DFT results

- α-quartz SiO2(0001) with 9.7 geminal silanols per nm², etch step (*O)2SiF2 + CF4(g) → (*O)SiF3 + *OCF3 (CF4 breaking the Si-O back bond), 1.44 nm² cell: r2SCAN+rVV10 outward supercell dipole with surface-bound products minus that of the starting surface -0.08 e Å
- H-Si(111) surface with each top Si atom singly terminated, etch step (*Si)GeH2(OH) → *Si(OH) + GeH2(g) (GeH2 leaving), 1.15 nm² cell: r2SCAN+rVV10 (remark: the saddle covers only part of the step) difference in outward supercell dipole between the transition state and the starting surface (TS minus surface) 0.33 e Å, Hirshfeld atomic charge q(Si) of the reacting atom at the TS 0.08 e, Hirshfeld atomic charge q(Ge) of the reacting atom at the TS 0.24 e, Hirshfeld atomic charge q(O) of the reacting atom at the TS -0.23 e